Simulation summary

Within TPSS, CdHgSeTe [I$\bar{4}$m2, No. 119] is found to have a calculated band-gap energy of 0.00 eV.
Within PBEsol, O$_6$SnSrTi$_2$ [P4/mmm, No. 123] (external pressure of 4 GPa) is found to have a calculated band-gap energy of 1.45 eV.
Within GLLB-SC, S$_2$SeZn$_3$ [P3m1, No. 156] (+4.5% equibiaxial strain in (0001), other strain components zero) is found to have a calculated band-gap energy of 2.30 eV.
C$_2$La$_6$SnZn [P4/mmm, No. 123] (lattice parameters set to La$_6$ZnGeC$_2$ values) was studied in revPBE, where its calculated band-gap energy equals 0.00 eV.
Ag$_2$La$_2$SnZn [Pc, No. 7] was studied in PBEsol, where its calculated band-gap energy equals 0.00 eV.
PtSn$_2$ [P$\bar{3}$m1, No. 164] was studied in PBE, where its calculated band-gap energy equals 0.00 eV.
theta-Al$_2$O$_3$ [C2/m, No. 12] (+0.8% isotropic strain within the (001) plane) was studied in HSE06@PBE, where its calculated band-gap energy equals 6.37 eV. As measured, unstrained Al2O3 (θ, C2/m) has a band gap of 7.4 eV.
Within PBE0@PBE, ordered Ga$_{0.375}$Al$_{0.625}$As [P3m1, No. 156] (-2.4% isotropic strain within the (11$\bar{2}$0) plane) is found to have a calculated band-gap energy of 2.12 eV.
Within PBEsol, AsGa$_2$InSb$_2$ [I$\bar{4}$m2, No. 119] is found to have a calculated band-gap energy of 0.00 eV.
BaCaHf$_2$O$_6$ [Pmm2, No. 25] was studied in PBEsol, where its calculated band-gap energy equals 3.71 eV.
B$_5$N$_6$Sb [Amm2, No. 38] was studied in GFN1-xTB (tight binding), where its calculated band-gap energy equals 0.00 eV.
Within LAK, HfO$_8$Ti$_2$W [Cmmm, No. 65] is found to have a calculated band-gap energy of 0.00 eV.
Ga3AlAs4 [I-42m] (+1.5% biaxial strain in the (100) plane) was studied in LDA (VWN), where its calculated band-gap energy equals 0.40 eV. When Ga0.75Al0.25As (alloy, F-43m) is measured, the band gap is 1.81 eV (film, 300 K, direct, reflectivity).
SnGe3S2Se2 [Pm] was studied in PBEsol0, where its calculated band-gap energy equals 1.93 eV.
Within PBE0@PBE, AlInO$_3$ [Cm, No. 8] is found to have a calculated band-gap energy of 4.14 eV.
MoNbAl4 [P2] was studied in optB86b-vdW, where its calculated band-gap energy equals 0.00 eV.